First-principles data

W3VSe3Te5 (space group No. 156) by LDA (remark: doubtful: it includes the strain energy of another functional's geometry) -> formation energy from the elements -0.30 eV per atom
Pt4Si (space group No. 129) by GAM (remark: doubtful: it includes the strain energy of another functional's geometry) -> formation energy from the elements -0.50 eV per atom
TiRhCoCd (space group F-43m) by HSE06 (remark: doubtful: it includes the strain energy of another functional's geometry) -> formation energy from the elements -0.24 eV per atom
Co4PtAl5 (space group No. 123) by MS-B86bl (remark: doubtful: it includes the strain energy of another functional's geometry) -> formation energy from the elements -0.71 eV per atom